1. Nb₃CaO₆ (Immm): r²SCAN volume per atom 12 A^3/atom
2. Nb₄Bi₂CaNa₂O₁₅ (Cmc2₁): r²SCAN r2SCAN BTE mean free path Λ50 at 50% thermal conductivity accumulation at 300 K 1.7 nm, isotopically pure average lattice thermal conductivity at 300 K (r2SCAN, BTE) 1.53 W m-1 K-1, r2SCAN BTE 4ph share of heat-carrying phonon scattering at T = 300 K 13.8 %, proportion of κ_lat remaining with grain-boundary scattering in 50 nm grains at 300 K (r²SCAN meta-GGA) 95.8 %
3. Rb₆Si₁₀O₂₃ (Amm2), (1 0 0) face: r²SCAN specific surface energy 0.9 J m⁻²
4. Al₁₀ZnO₁₆ (R3m): r²SCAN electronic contribution to the dielectric constant 3.04, lowest zone-center optical phonon frequency 138 cm⁻¹, max. Gamma-point phonon frequency (incl. LO/TO splitting) 927 cm⁻¹
5. PbCa₂O₄ (Pbam), (0 1 1) face: r2SCAN+rVV10 specific surface energy 1.4 J m⁻²
6. LuOF (P2₁/c): r²SCAN bulk modulus B0 143 GPa
7. InAg₃Cs₂ (Pmma): r²SCAN total magnetic moment per atom 0.0 μ_B/atom
8. SnHgK₂Se₄ (I4̄2m): r²SCAN total magnetic moment per atom 0.0 μ_B/atom
9. AlInLi₂Se₄ (I4̄): r2SCAN+rVV10 total magnetic moment per atom 0.0 μ_B/atom
10. Pd₃Ca₄ (C2/c), non-spin-polarized: r²SCAN volume per atom 26 A^3/atom
11. K2ThMo3O12 (C2/c): Boltzmann equation in r2SCAN off-diagonal share of the lattice thermal conductivity at 300 K from r2SCAN Boltzmann transport 36.25 %, lattice thermal conductivity anisotropy ratio κ_max/κ_min at 300 K (BTE, r2SCAN) 1.92, lowest directional κL at 300 K (r2SCAN, phonon BTE) 0.75 W m-1 K-1, r2SCAN Boltzmann-equation mean phonon linewidth relative to frequency at 300 K 3.83 %, orientationally averaged κ_lat at 300 K from r2SCAN 1 W m-1 K-1
12. Zr₅Te₄ (I4/m): GGA-PBEsol minimum eigenvalue of the electron-phonon resistivity tensor ρe-ph at 300 K 67.44 micro-ohm cm, electrical resistivity anisotropy ratio (max/min) 1.01, phonon contribution to the electrical resistivity at 77 K (Ziman formula) 11.19 micro-ohm cm, phonon-limited (1/ρ)(dρ/dT) at T = 300 K 0.358 % per K, Drude relaxation time at 300 K 11.5 fs, plasma frequency (PBEsol) 2.51 eV